Computed values

DFT-HSE06 gives YCuS2 (yttrium copper sulfide) (P-42_1m, No. 113) an elastic tensor component C33 of 109.7 GPa, an elastic tensor component C44 of 31.91 GPa, a Voigt-Reuss-Hill Poisson ratio ν_VRH of 0.346, a longitudinal wave speed cL in a polycrystal of 5.164 km/s, a polycrystalline shear wave velocity of 2.509 km/s and a Debye temperature derived from elastic moduli of 306.1 K.
DFT-PBEsol predicts that the Ti-Ta-Pt-Al compound TiTaPtAl5 (P4/mmm, No. 123) has an elastic tensor component C33 of 215.0 GPa, an elastic tensor component C44 of 70.96 GPa, a Voigt-Reuss-Hill Poisson ratio ν_VRH of 0.289, a longitudinal wave speed cL in a polycrystal of 5.594 km/s, a polycrystalline shear wave velocity of 3.048 km/s and a Debye temperature derived from elastic moduli of 406.4 K.
HSE06+D3(BJ) predicts that Zr3Te5Se (R3, No. 146) has an elastic tensor component C33 of 65.57 GPa, an elastic tensor component C44 of 27.55 GPa and a Voigt-Reuss-Hill Poisson ratio ν_VRH of 0.174.
DFT-HSE06 predicts that ZrNiAuAl (P-3m1) has an elastic tensor component C33 of 259.9 GPa, an elastic tensor component C44 of 68.42 GPa, a Voigt-Reuss-Hill Poisson ratio ν_VRH of 0.296, a longitudinal wave speed cL in a polycrystal of 5.136 km/s, a polycrystalline shear wave velocity of 2.764 km/s and a Debye temperature derived from elastic moduli of 361.4 K.
DFT-PBEsol predicts that the Hf-Ta-Pd compound Hf3TaPd2 (P4mm, No. 99) has an elastic tensor component C33 of 174.7 GPa, an elastic tensor component C44 of 78.32 GPa, a directionally averaged bare plasma frequency of 3.705 eV, an in-plane Drude plasma frequency of 3.940 eV, an unscreened plasma frequency along c of 3.182 eV and a direction-averaged ρλ of 17.13 10⁻¹⁶ Ω m².
DFT-PBEsol predicts that LiNaGa2S4 (lithium sodium gallium sulfide) (I-4, No. 82) has an elastic tensor component C33 of 39.80 GPa, an elastic tensor component C44 of 25.80 GPa, a highest Γ-point phonon frequency of the simulation cell of 361.5 cm⁻¹, a Voigt-Reuss-Hill Poisson ratio ν_VRH of 0.337, a longitudinal wave speed cL in a polycrystal of 4.604 km/s and a polycrystalline shear wave velocity of 2.281 km/s.
DFT-PBEsol predicts that CaPtGaAl2 (I4mm) has an elastic tensor component C33 of 148.2 GPa, an elastic tensor component C44 of 40.30 GPa, a directionally averaged bare plasma frequency of 5.747 eV, an in-plane Drude plasma frequency of 5.656 eV, an unscreened plasma frequency along c of 5.924 eV and a direction-averaged ρλ of 11.90 10⁻¹⁶ Ω m².
HISS gives chalcopyrite lithium gallium selenide an elastic tensor component C33 of 61.10 GPa, an elastic tensor component C44 of 31.91 GPa, a highest Γ-point phonon frequency of the simulation cell of 345.2 cm⁻¹, a Voigt-Reuss-Hill Poisson ratio ν_VRH of 0.287, a longitudinal wave speed cL in a polycrystal of 4.080 km/s and a polycrystalline shear wave velocity of 2.231 km/s.
vdW-DF2 gives TlMgYCl6 (thallium magnesium yttrium chloride) (P312, No. 149) an elastic tensor component C33 of 17.11 GPa, an elastic tensor component C44 of 8.98 GPa, a Voigt-Reuss-Hill Poisson ratio ν_VRH of 0.325, a longitudinal wave speed cL in a polycrystal of 3.109 km/s, a polycrystalline shear wave velocity of 1.583 km/s and a Debye temperature derived from elastic moduli of 168.0 K.
vdW-DF-C09 predicts that RbLiZnF6 (rubidium lithium zinc fluoride) (P312, No. 149) has an elastic tensor component C33 of 32.11 GPa, an elastic tensor component C44 of 13.99 GPa, a Voigt-Reuss-Hill Poisson ratio ν_VRH of 0.411, a longitudinal wave speed cL in a polycrystal of 3.261 km/s, a polycrystalline shear wave velocity of 1.268 km/s and a Debye temperature derived from elastic moduli of 172.1 K.
DFT-PBEsol predicts that the Pt-Ni-Ag-Al compound PtNiAgAl3 (P4mm, No. 99) has an elastic tensor component C33 of 163.3 GPa, an elastic tensor component C44 of 78.74 GPa, a Voigt-Reuss-Hill Poisson ratio ν_VRH of 0.365, a longitudinal wave speed cL in a polycrystal of 4.897 km/s, a polycrystalline shear wave velocity of 2.258 km/s and a Debye temperature derived from elastic moduli of 314.3 K.
DFT-PBEsol gives SrCuSn2Si (strontium copper tin silicide) (I4mm, No. 107) an elastic tensor component C33 of 107.6 GPa, an elastic tensor component C44 of 41.58 GPa, a Voigt-Reuss-Hill Poisson ratio ν_VRH of 0.302, a longitudinal wave speed cL in a polycrystal of 4.134 km/s, a polycrystalline shear wave velocity of 2.201 km/s and a Debye temperature derived from elastic moduli of 259.7 K.